Calculated properties

AgAlTeSe (I212121)
functional: r2SCAN+rVV10
bulk modulus K: 53 GPa

Mn2CoNi4Cu (I4/mmm)
functional: DFT-r2SCAN
bulk modulus K: 176 GPa